Calculated properties

compound & case & theory & mean H–Mo distance (defect H to 2 Mo neighbours) [Å] & d(F–H) at the defect [Å] \\
\hline
2H-MoS2 & F_{S}-H_{i}, 2H phase, experimental lattice parameters, -1 charge state, Cs symmetry & HSE06 & 1.846 & 1.883 \\